Simulation summary

Within rev-vdW-DF2 on r²SCAN+rVV10 geometries, the reaction Si-O + HF → Si-F + H-O of one molecule with one Si-O bond in organosilicate glass (SiCOH) with CH3/Si = 1/3 (Si<sub>30</sub>C<sub>10</sub>O<sub>55</sub>H<sub>30</sub> model) (lowest found in a search over such bonds) (remark: barely checked against measurements; the glass is a bond-switching model; probably about 0.2 eV too low, to judge by coupled cluster on molecules) is found to have a ΔE‡ (relative to the separated gas molecule and glass) of 0.57 eV. The ligand transfer F* + Al(CH3)3 → CH3* + AlF(CH3)2, which hands CH3 to a top Li atom (originally bonded to 5 F) on (100) LiF surface (1.18 nm² cell) was studied in r²SCAN+rVV10 (remark: the ligand ends on another atom), where its C-Li distance in the product between the atoms that were meant to bond equals 4.57 Å. Within r²SCAN+rVV10, a Cl atom (bonded to Zr; accepting an H bond from N; one of 3 alike) of intact adsorbed ZrCl4 on β-Si3N4(0001) with 6.0 NH2 and 6.0 NH per nm² (coverage 0.67 per nm²) is found to have a length of the Cl–Zr bond of 2.38 angstrom, a H···A distance as acceptor A in N–H···A of 2.59 angstrom and a vertical distance above the highest heavy atom of the adsorbate-free surface of 2.2 angstrom. Within HSE06 (partly with r²SCAN force constants) + T-matrix and Boltzmann transport, Er on a lattice site (ErSi) in Si (charge -1, Er relaxed off the site, no free-carrier scattering, 1e20 defects/cm³) (remark: the same calculation in r2SCAN missed its lab check on dopants that give free carriers; from a small supercell, whose images affect the defect strongly; rough, as an atom is too loosely held to be harmonic) is found to have a drop in κ<sub>lat</sub> at room temperature of 79 % and an additional thermal resistivity at room temperature of 22 m K/kW. The reaction C4H10N* → C4H9N + H* at a full inhibitor layer of butylamine (bound by BuNH2 → C4H10N* + ½ H2; 6.1 per nm²) on Cu(111) (clean surface) (1.48 nm² cell) was studied in transition-state theory on optB88-vdW//r²SCAN+rVV10 (remark: r2SCAN+rVV10 missed its lab check on layers' densities and losses), where its base-10 logarithm of the per-site net rate in s⁻¹ at 150 °C, assuming no competing reactions equals 1.1, its base-10 logarithm of the per-site net rate in s⁻¹ at 250 °C, assuming no competing reactions equals 3.5, its base-10 logarithm of the per-site net rate in s⁻¹ at 350 °C, assuming no competing reactions equals 5.1 and its base-10 logarithm of the per-site net rate in s⁻¹ at 450 °C, assuming no competing reactions equals 6.2. Within r²SCAN+rVV10//rev-vdW-DF2, the elementary step CH<sub>3</sub>CCH<sub>3</sub>* + O* → CH<sub>3</sub>CCH<sub>2</sub>* + OH* on W(110) (remark: the same calculation in rev-vdW-DF2 missed its lab check) is found to have a reaction barrier referenced to the separately adsorbed reactants of 1.28 eV. Within rev-vdW-DF2, the reaction AlH(CH3)2Cl* + RhCl2* → AlH(CH3)Cl* + Rh(CH3)Cl2* on the Al/Rh-terminated RhAl(110) surface (remark: this method missed its lab check; a bond is so stretched that an adsorbate may be little more than its pieces; the barrier may be far too high, as the path may not begin at the reactant's lowest pose) is found to have a reaction barrier referenced to the separately adsorbed reactants of 1.12 eV. gaseous Ru(CO)4(NMe3)⁺ (doublet, cation of: tetracarbonyl(trimethylamine)ruthenium) was studied in ωB97X-D3(BJ), where its highest Hirshfeld spin population among the CO ligands equals 0.09 and its Hirshfeld spin population on the trimethylamine ligand equals 0.05. C_O in the W(110)/a-Al<sub>2</sub>O<sub>3</sub>/W(110) stack with 6.2 excess O per nm² (1.2 Å from the electrode's outer plane at interface 1, at a site bonded to 1 Al + 3 W, 8.8×10¹³ per cm²) was studied in GGA-PBEsol (remark: one site in one model; not checked against measurements), where its formation energy at the electrode Fermi level, referenced to graphite and molecular O<sub>2</sub> equals 4.19 eV. Within RPBE//rev-vdW-DF2, the reaction Co(tmeda)(C2H5)Cl* → Co(tmeda)(C2H4)Cl* + H* on Al/Co-terminated CoAl(110) (tmeda: tetramethylethylenediamine) (remark: the program warned about an electronic state) is found to have a forward activation barrier from the adsorbed reactant of 0.40 eV. Within PBEsol ΔSCF on r²SCAN geometries, a defect pair of a Ge substitutional on Zr and interstitial O (Ge<sub>Zr</sub>–O<sub>i</sub>) in baddeleyite (ZrO<sub>2</sub>) (charge -2, on the O site with 3 Zr at 2.05 to 2.16 Å, atom: Zr with 8 O at 2.06 to 2.48 Å, 1.9 Å from the defect) (remark: such values missed their lab check, which had only other elements) is found to have a ΔE<sub>B</sub>(Zr 3d) relative to the perfect crystal of -0.64 eV. a freestanding Hf<sub>0.5</sub>Zr<sub>0.5</sub>O<sub>2</sub> membrane with (010) faces and 6 cation layers, derived from the polar oIII polymorph (Pca2_1) (polar axis c, Hf and Zr in alternate planes, with 2 × (O replaced by 2 F) on each face per 27 Å² cell) was studied in r²SCAN+rVV10 (remark: not checked against measurements; it may have no barrier to the lower form; only metastable), where its mean cation–F bond length for 2-coordinate F at the surface equals 2.13 angstrom, its mean net Bader charge of surface F coordinated to 2 metal atoms equals -0.74 e, its mean cation–O bond length for 4-coordinate O at the surface equals 2.21 angstrom and its mean net Bader charge of surface O coordinated to 4 metal atoms equals -1.33 e. B1 ScSb (r2SCAN structure) was studied in r²SCAN + Boltzmann transport with a constant relaxation time (remark: this method missed its lab check on Hall coefficients for a constant mean free path; without dispersion, so weakly bound layers or chains may lie too far apart; the mean Hall coefficient's sign depends on the scattering that is assumed), where its ordinary Hall coefficient for ω<sub>cτ</sub> ≪ 1 at 295 K (R<sub>H</sub> < 0 for electrons) equals 7.35 ×10⁻¹⁰ m³/C. an isolated system of two neutral zirconium atoms (lowest electronic state found) was studied in scalar-relativistic r²SCAN, where its energy of the highest occupied orbital at an internuclear distance of 1.4 Å equals -3.81 eV, its energy of the highest occupied orbital at an internuclear distance of 1.5 Å equals -3.46 eV, its energy of the highest occupied orbital at an internuclear distance of 1.6 Å equals -3.04 eV, its energy of the highest occupied orbital at an internuclear distance of 1.8 Å equals -2.68 eV, its energy of the highest occupied orbital at an internuclear distance of 2 Å equals -3.43 eV and its energy of the highest occupied orbital at an internuclear distance of 2.2 Å equals -3.27 eV. an isolated pair of neutral Li and C atoms (lowest electronic state found, positive if the C end is positive) was studied in scalar-relativistic r²SCAN, where its dipole moment at a separation of 0.05 Å equals -0.07 D, its dipole moment at a separation of 0.07 Å equals -0.15 D, its dipole moment at a separation of 0.1 Å equals -0.32 D, its dipole moment at a separation of 0.125 Å equals -0.48 D, its dipole moment at a separation of 0.15 Å equals -0.64 D and its dipole moment at a separation of 0.2 Å equals -0.96 D. Within TASK, an O vacancy with one extra N atom near the interface between (001)-oriented bixbyite In<sub>2</sub>O<sub>3</sub> and an amorphous Al<sub>2</sub>O<sub>3</sub> overlayer (1.9 Å into the amorphous Al2O3 from interface 1) (remark: one site in one model; the same calculation in HSE06 missed its lab check) is found to have a +2/+1 ionization level above the VBM of bixbyite In<sub>2</sub>O<sub>3</sub> of 1.15 eV and a +1/0 ionization level above the VBM of bixbyite In<sub>2</sub>O<sub>3</sub> of 1.09 eV. Interstitial Fe (Fe<sub>i</sub>) in sapphire (Al<sub>2</sub>O<sub>3</sub>) (charge +3, spin 1/2, about Ci symmetry, nucleus: O with 4 Al at 1.85 to 1.97 Å, 3.27 Å from the atom with the most spin, mean of 2 alike) was studied in HSE, where its smallest-magnitude principal value of the ¹⁷O hyperfine tensor equals -0.68 MHz, its principal component of A(¹⁷O) with the second-largest magnitude equals -0.70 MHz, its ¹⁷O A-tensor eigenvalue of largest magnitude equals -1.97 MHz and its core contribution to the ¹⁷O Fermi contact term equals 0.07 MHz. A Zn atom (bonded to 4 O; 3.66 Å from the defect) at an O vacancy (charge +2; the missing O was bonded to 1 In, 1 Ga and 2 Zn; nearest metals Zn at 1.9 Å, Ga at 2.0 Å, In at 2.0 Å, Zn at 2.7 Å and Zn at 3.7 Å) in amorphous indium gallium zinc oxide with an atomic ratio of In:Ga:Zn = 2:1:1 was studied in LAK on r²SCAN geometries (remark: such values missed their lab check; a learned potential made the glass; includes a lasting rearrangement of the glass), where its ⁶⁷Zn NMR quadrupolar coupling parameter C_Q equals 32.6 MHz. The removal of one surface atom as H2O(g) on restructured, hydroxylated h-La<sub>2</sub>O<sub>3</sub>(0001) surface bearing OH, after uptake of 6.7 HF molecules per nm² (1.20 nm² cell) was studied in rev-vdW-DF2//r²SCAN+rVV10 (remark: not checked against measurements; a rebuilt layer, which a real surface needn't reach; an upper bound), where its ΔE<sub>removal</sub> at the most favorable site found, with any ligands drawn from the surface equals 1.12 eV. a free pair of neutral hydrogen and iodine atoms (lowest electronic state found, relative to the separate atoms) was studied in scalar-relativistic LDA (remark: not checked against measurements), where its interaction energy ΔE<sub>int</sub> at 0.25 Å equals 698.5 eV, its interaction energy ΔE<sub>int</sub> at 0.3 Å equals 469.4 eV, its interaction energy ΔE<sub>int</sub> at 0.35 Å equals 324.4 eV, its interaction energy ΔE<sub>int</sub> at 0.4 Å equals 230.6 eV, its interaction energy ΔE<sub>int</sub> at 0.45 Å equals 168.6 eV and its interaction energy ΔE<sub>int</sub> at 0.5 Å equals 126.2 eV. Within binary-encounter-Bethe (BEB) theory on Hartree-Fock orbitals with an ωB97M-V threshold, gaseous ZrCp(NH2)3 (name: triamido(cyclopentadienyl)zirconium) (remark: not checked against measurements; Hartree-Fock's electronic state may differ from DFT's) is found to have an electron-impact ionisation rate coefficient for Maxwellian electrons at kT = 2 eV of 8.5e-16 m³/s, an electron-impact ionisation rate coefficient for Maxwellian electrons at kT = 3 eV of 5.8e-15 m³/s, an electron-impact ionisation rate coefficient for Maxwellian electrons at kT = 5 eV of 3.4e-14 m³/s and an electron-impact ionisation rate coefficient for Maxwellian electrons at kT = 10 eV of 1.6e-13 m³/s. gaseous Ta(NH2)5 was studied in PBE0-D3(BJ), where its permanent electric dipole moment equals 0.29 D, its highest occupied molecular orbital (HOMO) energy equals -6.44 eV, its calculated HOMO–LUMO gap equals 6.00 eV, its ZPVE equals 334.8 kJ/mol, its S°_298 equals 421 J/(mol K) and its strongest IR band position (harmonic) equals 651 cm-1. an unsupported (110) slab of rutile SnO<sub>2</sub> (space group P42/mnm) containing 8 cation layers (bare) was studied in LDA on r²SCAN+rVV10 geometries (remark: not checked against measurements), where its surface energy (mean of both faces) equals 1.37 J/m^2, its energy relative to bulk rutile (P42/mnm) equals 229.2 meV per cation and its magnitude of the vacuum-level offset between the two faces equals 0.00 eV. Within B2GP-PLYP-D3(BJ)//ωB97X-D3(BJ), the gas-phase dissociative ionization e⁻ + Al(allyl)2 → Al(allyl) + allyl⁺ + 2 e⁻ (remark: not checked against measurements) is found to have a thermodynamic threshold (T = 0 K) of 9.14 eV.